Simulation summary

When the gas-phase dissociative electron attachment e⁻ + AlH3(thf) → AlH3⁻ + THF (thf: tetrahydrofuran) is calculated with PBE0-D3(BJ)//ωB97X-D3(BJ) (remark: not checked against measurements), the thermochemical threshold energy at 0 K is 0.55 eV.